Fe1 Ni4(100) slab (C2/m, monoclinic), 3.6-Å-thick slab | GGA-PBEsol | surface energy per unit area 2.70 J/m^2
HfNiSi3 (Cmmm), (100) surface, 7.7 Å film | GGA-PBEsol | surface energy per unit area 1.60 J/m^2